Computed values

DFT-r2SCAN predicts that trigonal HgSnS2 (P-3m1) has a cell volume per atom of 26.7 Å³/atom.
TASK gives the (100) face of tetragonal Al4GaN5 (I-4) (d_slab = 10.4 Å) an ionization potential of 5.73 eV.
DFT-r2SCAN gives a (001) thin film of Al2AuZr (thickness ≈ 13 Å, indices referred to the ordered cell, Ga substituted for the outermost Al) a calculated VBM–CBM gap of 0.00 eV.
DFT-PBEsol gives rhombohedral GaBSb2 (R3m) an average DOS within approximately ±0.4 eV of the Fermi level of 0.113 states/eV per atom.
DFT-HSE06 gives rhombohedral SbAsP6 (R3) a D_calc of 3.682 g/cm3, an avg. NN distance rNN of 2.279 angstrom, an a of 8.147 angstrom, a unit-cell parameter c of 9.004 angstrom, a mean As–neighbor distance (3 nearest neighbors) of 2.377 angstrom and a mean Sb–neighbor distance (3 nearest neighbors) of 2.575 angstrom.
DFT-r2SCAN gives the point defect In_Sn (site 2 of 2) in orthorhombic Sn3GeO8 (C222) (1 out of 9) a net spin magnetisation per cell of 1 μ_B and a highest spin magnetic moment among all atomic sites of 0.123 μ_B.
rVV10 predicts that an atomically thin sheet of trigonal GaInSeTe (P3m1) (1L) has a cleavage energy Ecl of 0.35 J/m².
HISS predicts that tetragonal Zn4Cu3Ag (P4/mmm) has an average DOS within approximately ±0.4 eV of the Fermi level of 0.196 states/eV per atom.